Calculated properties

the gas-phase protolysis SiH3N(CH3)2 + PH3 → PH2SiH3 + HN(CH3)2
functional: PW6B95-D3(BJ)//ωB97X-D3(BJ)
reaction enthalpy ΔHr (298 K): 28.5 kJ mol⁻¹

the gas-phase ligand exchange PtF6 + SiH2I2 → PtF5I + SiH2FI
functional: CCSD(T)//ωB97X-D3(BJ)
remark: not checked against measurements; strong spin-orbit coupling is left out
reaction enthalpy ΔHr (298 K): -269.0 kJ mol⁻¹

vapor-phase ligand metathesis of VOCl3 with Al(C2H5)3 giving VO(C2H5)Cl2 and Al(C2H5)2Cl
functional: CCSD(T)//ωB97X-D3(BJ)
remark: not checked against measurements
reaction enthalpy ΔHr (298 K): -79.1 kJ mol⁻¹

the gas-phase protolysis TiF4 + CH3C(O)OH → Ti(CH3C(O)O)F3 + HF
functional: ωB97M-V//ωB97X-D3(BJ)
remark: this method missed its lab check on transition metals' reaction enthalpies
reaction enthalpy ΔHr (298 K): 24.7 kJ mol⁻¹
Gibbs free energy of the products relative to the reactants at 100 °C and 1 bar: 30.4 kJ mol⁻¹
Gibbs free energy of the products relative to the reactants at 200 °C and 1 bar: 32.3 kJ mol⁻¹
Gibbs free energy of the products relative to the reactants at 300 °C and 1 bar: 34.1 kJ mol⁻¹
Gibbs free energy of the products relative to the reactants at 400 °C and 1 bar: 35.9 kJ mol⁻¹

gas-phase abstraction Mo((CH3)3CN)2(N(CH3)2)2 + CH3 → Mo(CH3C(CH2)(CH3)N)((CH3)3CN)(N(CH3)2)2 + CH4
functional: r2SCAN-D4//ωB97X-D3(BJ)
remark: the same calculation in ωB97M-V missed its lab check on transition metals' reaction enthalpies; a species has a lower, rearranged form
reaction enthalpy ΔHr (298 K): -12.5 kJ mol⁻¹

vapor-phase ligand metathesis of TaH(CH3)2Cl2 with BH3 giving TaH2(CH3)Cl2 and BH2CH3
functional: ωB97M-V//ωB97X-D3(BJ)
remark: not checked against measurements
reaction enthalpy ΔHr (298 K): -8.0 kJ mol⁻¹
Gibbs free energy of the products relative to the reactants at 100 °C and 1 bar: -16.2 kJ mol⁻¹
Gibbs free energy of the products relative to the reactants at 200 °C and 1 bar: -18.3 kJ mol⁻¹
Gibbs free energy of the products relative to the reactants at 300 °C and 1 bar: -20.3 kJ mol⁻¹
Gibbs free energy of the products relative to the reactants at 400 °C and 1 bar: -22.3 kJ mol⁻¹

gas-phase abstraction MoH2(EtCp)2 + H → MoH2(cyclo[C(CHCH3)CHCHCHCH])(EtCp) + H2
functional: ωB97M-V//ωB97X-D3(BJ)
remark: this method missed its lab check on transition metals' reaction enthalpies
reaction enthalpy ΔHr (298 K): -55.3 kJ mol⁻¹
Gibbs free energy of the products relative to the reactants at 100 °C and 1 bar: -65.3 kJ mol⁻¹
Gibbs free energy of the products relative to the reactants at 200 °C and 1 bar: -68.2 kJ mol⁻¹
Gibbs free energy of the products relative to the reactants at 300 °C and 1 bar: -71.2 kJ mol⁻¹
Gibbs free energy of the products relative to the reactants at 400 °C and 1 bar: -74.2 kJ mol⁻¹

gas-phase silyl group transfer between VCl4 and SiHCl3 producing V(SiCl3)Cl3 and HCl
functional: r2SCAN-D4//ωB97X-D3(BJ)
remark: not checked against measurements
reaction enthalpy ΔHr (298 K): 121.0 kJ mol⁻¹